First-principles data

Formula  Space group  Case  Functional  Remark  Result
Co-Ni-In compound CoNi<sub>2</sub>In<sub>4</sub>  R-3m  -  MACE-MPA-0 (machine-learned potential)  -  elastic tensor component C<sub>44</sub> 34.25 GPa; ν (Hill average) 0.350; polycrystalline longitudinal elastic wave velocity v<sub>l</sub> 3.613 km s⁻¹; v<sub>t</sub> (polycrystal) 1.736 km s⁻¹; Debye temperature from elastic constants 217.5 K
La-Pt-Ag compound La<sub>2</sub>Pt<sub>2</sub>Ag  Cmmm  -  PBEsol  -  E<sub>form</sub> -0.8 eV atom⁻¹
C<sub>18</sub>H<sub>12</sub>P<sub>4</sub>  P-1  at 2 GPa  rVV10  -  calculated band-gap energy 0.3 eV
MgSc2Te4  Ama2  -  sX-LDA  -  calculated band-gap energy 1.9 eV
huanzalaite (magnesium tungsten oxide)  -  ε_[010] = -1%, uniaxial  r2SCAN  doubtful: two programs disagree under PBEsol  reciprocal of the direction-averaged inverse hole effective mass 2.416 m_0
GaAlBP<sub>3</sub>  Imm2  -  BLYP  -  calculated band-gap energy 1.0 eV
indium copper iron sulfide (InCuFe<sub>2</sub>S<sub>4</sub>)  I-42m  -  PBEsol  -  volume per atom 19 Å3/atom
gallium aluminum sulfide (GaAlS<sub>3</sub>)  Cmc2<sub>1</sub>  -0.75% isotropic strain within the (010) plane  HSE06+D3  -  distance from Al to its farthest first-shell neighbor 2.473 Å; ε<sub>⊥</sub> (normal to the (010) plane) 0.487 %